Calculated properties

r2SCAN+rVV10 run on otherwise clean Si(001)-2×1 with rebonded SB steps, reaction H* + H* → H2(g) (recombinative desorption) at the two atoms of the upper terrace's last dimer (Si-H and Ge-H), 4.73 nm² cell (remark: other bonds change too; the steps were kept buckled, though a level form with spins is lower in some methods) finished: ZPE(separated products) − ZPE(initial state) = -0.15 eV
r2SCAN+rVV10 run on bare Mo(110) surface, reaction MoF6 → MoF5* + F* (dissociative adsorption), surface cell area 1.12 nm² (remark: a structure isn't fully relaxed; other bonds change too) finished: zero-point correction to ΔE_rxn, from the separated reactants to the product = -0.04 eV
r2SCAN+rVV10 run on a-InGaZnO4 with 6.9 OH/nm², reaction O-H* + O-HfCl3* → (O)2HfCl2* + HCl (later ligand exchange; following O-H* + HfCl4 → O-HfCl3* + HCl; the grafted Hf is bonded to one O and one OH of the surface), surface cell area 1.16 nm² (remark: one patch of a glass that a learned potential made) finished: ZPE(separated products) − ZPE(initial state) = -0.15 eV
r2SCAN+rVV10 run on otherwise bare Si(001)-(2×1), reaction Al(CH3)2* → AlCH3* + CH3* (decomposition of an adsorbed fragment; the group's CH3 moves to a surface Si atom that is three or more bonds from its site, and its Al atom bonds to a surface Si atom that is two bonds from its site) at the two atoms of one dimer (Si-Al(CH3)2 and Si-CH3), surface cell area 2.36 nm² (remark: a state with two lone dangling bonds may have a lower, spin-polarized form; the surface rearranged as it relaxed) finished: ZPE contribution to the reaction energy ΔE = 0.06 eV
r2SCAN+rVV10 run on clean (001) surface of germanium with 2×1 periodicity, reaction GeCl2(g) → GeCl2* (addition to dangling bonds; the Ge atom bridges the two sites) at neighbouring atoms of two dimers in one row (bare Ge and bare Ge), surface cell area 2.56 nm² finished: zero-point correction to ΔE_rxn, from the separated reactants to the product = 0.04 eV
r2SCAN+rVV10 run on otherwise H-covered 4H-SiC(0001), reaction C2H2(g) → C2H2* (addition to dangling bonds; one C atom bonds to each site) at two neighbouring top atoms (bare Si and bare Si), 0.98 nm² cell (remark: its electronic state is in doubt) finished: zero-point correction to ΔE_rxn, from the separated reactants to the product = 0.16 eV
r2SCAN+rVV10 run on bare Rh(111) surface, reaction RuCp2 → Ru(C5H5)* + C5H5* (dissociative adsorption), surface cell area 0.99 nm² (remark: r2SCAN+rVV10's magnetism here may be an artefact) finished: zero-point correction to ΔE_rxn, from the separated reactants to the product = -0.07 eV
r2SCAN+rVV10 run on bare WC(0001), ending in W, etch step HBr(g) → Br (on 3 W) + H (on 3 W) (HBr breaking its H-Br bond), surface unit cell of 0.88 nm² finished: change in zero-point energy from the separated reactants to the product = 0.07 eV
r2SCAN+rVV10 run on amorphous MgSiO3, reaction Mg-O + HF → Mg-F + H-O of one molecule with one Mg-O bond, at one 2.35 Å bond picked as typical, with the attacked Mg bonded to 6 O, and the leaving O to 1 Si and 3 Mg at angles of 79°, 113° and 126° to the bond (remark: a learned potential made the glass; other bonds change too; the molecule falls apart with no barrier) finished: zero-point contribution to the energy of reaction (referenced to the isolated molecule and pristine glass) = 0.12 eV
r2SCAN+rVV10 run on (110) surface of tungsten carrying 0.9 Cl per nm² on the terrace, etch step *WOCl3 + *Cl → WOCl4(g) (the W is an adatom, and takes Cl from the terrace), surface unit cell of 1.13 nm² finished: zero-point contribution to ΔE_rxn to the separated products = 0.00 eV
r2SCAN+rVV10 run on glassy Zn2SiO4, reaction Si-O + HF → Si-F + H-O of one molecule with one Si-O bond, breaking one 1.65 Å bond picked to give a low-energy product, where the target Si has 4 bonds to O and the outgoing O has 1 to Si and 2 to Zn, the breaking one meeting the others at 119° and 123° (remark: a learned potential made the glass; other bonds change too; the molecule splits at another bond first) finished: zero-point contribution to the energy of reaction (referenced to the isolated molecule and pristine glass) = 0.10 eV
r2SCAN+rVV10 run on Si44N62H26 supercell representing amorphous SiN:H with 20 at% H, reaction Si-H + H2 → Si-H + H2 of one molecule with one Si-H bond, one site selected as typical, initial bond length 1.48 Å, attacked Si linked to 1 H and 3 N, leaving-group H to 1 Si (remark: the glass is a bond-switching model; an exchange, so it measures only a rearrangement of the glass) finished: reaction zero-point correction ΔZPE (vs. free gas and empty glass, by-product outgassed) = 0.00 eV